Simulation summary

crystal	case	theory	length of the new Hf-F bond in the product [Å]
hydroxylated (-111)-oriented monoclinic HfO2 bearing 2.3 terminal hydroxyls and 2.3 bridging hydroxyls (OH) per nm²	etch step *Hf + *OH + HF(g) + HF(g) → *Hf-F + HF(g) + H2O(g) (HF turning OH into H2O, with a second HF as the proton's relay), 1.31 nm² slab cell	r²SCAN+rVV10	1.93